Calculated properties

Ti6RhZn5 [Immm, No. 71] was studied in r2SCAN, where its average Bader volume of Ti equals 11.5 Å³, its average Bader volume of Rh equals 23.2 Å³ and its average Bader volume of Zn equals 18.1 Å³.